HSE06 on r²SCAN geometries predicts that W on Si's site at the Si core of the Frank partial of vacancy type in SiC [P63mc] (4H polytype, Burgers vector 1/4[0001], line along ⟨11-20⟩, fault plane (0001), lowest core structure found, one defect per 12.3 Å of line) (remark: not checked against measurements) has a bulk defect level (+1/0) above Ev of 1.69 eV and a bulk defect level (0/-1) above Ev of 3.13 eV.
r²SCAN predicts that interstitial Be at the 90° Shockley partial in Si [Fd-3m, cubic] (Burgers vector 1/6⟨112⟩, line along ⟨110⟩, glide plane (111), core structure: glide set, with the double-period reconstruction, one defect per 15.4 Å of line) (remark: not checked against measurements) has a core-site defect level (+2/+1) above bulk Ev of 0.19 eV, a core-site defect level (+1/0) above bulk Ev of 0.26 eV, a bulk defect level (+2/+1) above Ev of 0.14 eV and a bulk defect level (+1/0) above Ev of 0.55 eV.